Formula & Method & Remark & Energy of the substitutional Ti above the most stable state of Ti there [eV] & Energy of the pair of substitutional Ti and a vacancy on Mo sites above the most stable state of Ti there [eV] \\
\hline
Ti diffusion along the Σ3 (112)[1-10] symmetric tilt grain boundary in bcc Mo & RPBE & the same calculation in r2SCAN missed its lab check & 0.00 & 2.47 \\